Calculated properties

Calculations on the 11 O atoms (those within 4 Å of the defect) at interstitial H (charge -1; as H on metal; nearest metals Ga at 1.6 Å, Zn at 3.0 Å, In at 3.0 Å, Zn at 3.1 Å and Ga at 3.2 Å) in amorphous InGaZnO4 (cooled at 270 K/ps) with DFT-r2SCAN (remark: not checked against measurements; a learned potential made the glass; usually not the lowest form at this charge; includes a lasting rearrangement of the glass; without the cell's charged background, about 0.2 eV higher per unit of positive charge) yield an average initial-state O 1s core-level binding energy shift relative to the same atoms in the defect-free structure of 0.00 eV.

Calculations on the 12 non-hydroxyl O atoms (those within 4 Å of the defect) at interstitial H (charge -1; as a hydroxyl; nearest metals Zn at 2.3 Å, In at 2.5 Å, In at 2.6 Å, In at 2.6 Å and In at 2.8 Å) in amorphous In-Ga-Zn oxide (In:Ga:Zn = 4:1:1) with DFT-r2SCAN (remark: not checked against measurements; a learned potential made the glass; it may ionize in a larger cell; metals trap two of the electrons, and in HSE06 such forms are almost never as stable as charge +1; without the cell's charged background, about 0.2 eV higher per unit of positive charge) yield an average initial-state O 1s core-level binding energy shift relative to the same atoms in the defect-free structure of -0.02 eV.